[r2SCAN meta-GGA] YMg₂Zn₂ in I4/mmm: principal EFG component Vzz at the Zn site = -2.33 ×10²¹ V/m², η of the EFG at Zn = 0.00, magnitude of e²qQ/h at the Zn site = 6.87 MHz, frequency of the uppermost Zn NQR line = 2.06 MHz
[r2SCAN meta-GGA] Ca3Ni2Zn4 in C2/m: Ca-3d N(EF) per eV per Ca atom = 0.52, Ni-3d N(EF) per eV per Ni atom = 0.54, Zn-3d N(EF) per eV per Zn atom = 0.008
[r2SCAN+rVV10] CrSe₂ (chromium diselenide) in P-3m1: Cr 3d electron count per atom (filled states) = 4.8, EF-referenced center of mass of the occupied Cr 3d partial DOS = -1.99 eV, Se 4p electron count per atom (filled states) = 4.4, EF-referenced center of mass of the occupied Se 4p partial DOS = -2.67 eV
[r2SCAN+rVV10] Tl₄O₃ in P2₁/m: me* (3° from [100]) = 0.21 m0, electron effective mass at 3° from c* = 0.31 m0, me*[010] = 0.39 m0
[r2SCAN meta-GGA] ScGa2Sn in P4/mmm: ⟨V_Bader⟩(Sc) = 12.0 Å3, ⟨V_Bader⟩(Ga) = 20.4 Å3, ⟨V_Bader⟩(Sn) = 25.1 Å3
[r2SCAN+rVV10] Bi₂OS₂ in P4/nmm: Bi 6s electron count per atom (filled states) = 1.9, bismuth 6s band centre (filled states only, valence band top at zero) = -9.61 eV, Bi 6p electron count per atom (filled states) = 1.7, bismuth 6p band centre (filled states only, valence band top at zero) = -3.72 eV, O 2p electron count per atom (filled states) = 4.9, oxygen 2p band centre (filled states only, valence band top at zero) = -3.35 eV
[r2SCAN meta-GGA] SrCa2Rh in Cmcm: R at λ = 450 nm = 51 %, R at λ = 550 nm = 53 %, R at λ = 633 nm = 56 %, R at λ = 650 nm = 56 %
[r2SCAN+rVV10] CsAcCdTe₃ in Cmcm: hull distance = 0.0 meV per atom, cohesion energy = 3.62 eV/atom, volumetric mass density = 5.74 g/cm³, energy of formation including the spin-orbit interaction = -1.368 eV/atom
[r2SCAN+U shifted to the HSE06 gap] Cs₄Ni₃O₆ in P-1: refractive index at 589 nm in a direction 31° from the a axis = 1.82, RI at 589 nm (vibration direction 55° from b) = 2.05, refractive index (589 nm, 13° from c) = 2.74
[r2SCAN meta-GGA] AcCuIO6 in C2: hull distance = 0.0 meV per atom, cohesion energy = 4.33 eV/atom, volumetric mass density = 6.67 g/cm³, energy of formation including the spin-orbit interaction = -1.457 eV/atom
[r2SCAN meta-GGA] HfTaIr₆ in P4/mmm: volume-normalized absorption cross section of a small nanosphere in water (400–700 nm) = 7.0 μm²/μm³, volume-normalized absorption cross section of a small nanosphere in water (700–1350 nm) = 5.0 μm²/μm³
[r2SCAN+U] Na₂VOF₄ in C2/c: B0 = 45 GPa
[r2SCAN meta-GGA] K3AgMo2O8 in P-3m1: average Bader charge of K = 0.88 e, average Bader charge of Ag = 0.77 e, average Bader charge of Mo = 2.65 e, average Bader charge of O = -1.09 e
[r2SCAN meta-GGA] La₂MgRh₃Sb₄ in P-4m2: CIE L* = 71, redness (a*) = -1, b* (CIELAB color) = -2, C* = 2
[r2SCAN meta-GGA] SrAu4Bi in F-43m: CIE L* = 79, redness (a*) = -4, b* (CIELAB color) = -1, C* = 4
[r2SCAN+rVV10 shifted to the HSE06 gap] Ba₃NbP₃O in Pnma: computed onset energy in excess of the band gap Eg = 0.21 eV, energy at which direct absorption first reaches 10 per micrometre = 2.14 eV, direct absorption coefficient at 589 nm = 7.0 per μm, ideal solar cell efficiency η (thickness L = 0.5 μm, direct absorption) = 22.2 %
[r2SCAN meta-GGA] La₅Rh₂Pt₂ in Cmce: plasma energy = 2.15 eV, rms band velocity at the Fermi level = 2.98 ×10⁵ m/s, interconnect figure of merit ρλ = 34.0 ×10⁻¹⁶ Ω m², smallest principal plasma frequency = 1.63 eV, maximum plasma energy ħω_p = 2.54 eV, resistivity × MFP along the best axis = 26.3 ×10⁻¹⁶ Ω m²
[r2SCAN+U] Rb₂PuAs₂O₆ in P-3m1: Pu spin moment magnitude (with SOC) = 3.41 μB
[r2SCAN meta-GGA] TaGa in Cmcm: Ga–Ga nearest-neighbor distance = 2.42 Å, Ta–Ga nearest-neighbor distance = 2.61 Å
[r2SCAN+U] Zn₃Co₃(AsO₄)₄ in P2₁/c: effective mass of electrons = 0.40 m0
[r2SCAN+rVV10] Y₅HfSb₆ in C2/m: ⟨V_Bader⟩(Y) = 16.7 Å3, ⟨V_Bader⟩(Hf) = 16.7 Å3, ⟨V_Bader⟩(Sb) = 40.1 Å3
[r2SCAN+rVV10] EuSe (europium monoselenide) in Pm-3m: E_form = -2.07 eV/atom; vs experiment: EuSe (rock-salt, Fm-3m): formation enthalpy = -392.4 kJ/mol (298 K)
[r2SCAN meta-GGA] Sr₂Fe₂OSe₂F₂ in I4/mmm: principal EFG component Vzz at the O site = -4.93 ×10²¹ V/m², η of the EFG at O = 0.09, magnitude of e²qQ/h at the O site = 3.05 MHz, frequency of the uppermost O NQR line = 0.913 MHz, principal EFG component Vzz at the Se site = -3.27 ×10²¹ V/m², η of the EFG at Se = 0.00
[r2SCAN+U] Bi₂CrPaO₆ in P1: effective hole mass along a direction tilted 2° from the c axis = 1.3 m0, hole effective mass along a direction 6° from [1−10] = 14 m0